DFT results

When monoclinic Rh7Sc3P4 (#12) is calculated with r²SCAN, the atomic volume is 14.6 Å^3/atom.